compound & system & functional & remark & ionisation energy (mean of both faces) [eV] & electron affinity (mean of both faces) [eV] & calculated band gap (counting any surface states) [eV] \\
\hline
t-ZrO$_2$ (100) slab in vacuum (P42/nmc, 6 cation layers) & indexed on a 3.6 × 3.6 × 5.2 Å cell, bare & r²SCAN+rVV10 & not checked against measurements; the film left that phase as it relaxed, and what it became depends on the search; the k-mesh can miss a band edge & 6.04 & 2.02 & 4.02 \\